{"formula": "KNaCu2S2", "sg": "Imm2", "xc": "SCAN+rVV10", "remark": "doubtful: it includes the strain energy of another functional's geometry", "energy of mixing from KCuS and NaCuS in the P63/mmc structure [meV/atom]": 24.59}